Computed values

According to PET-OMAD-S (machine-learned potential), NbPtGa in F-43m has a volume of 18.0 Å³/atom.